First-principles data

r2SCAN meta-GGA gives a Nb2O5(0 1 0) slab in Pmmn (12.8 Å slab) an average nearest-neighbor distance of 1.859 Å, a geometric slab thickness excluding atomic radii of 11.02 Å and a shortest interatomic contact of 1.779 Å.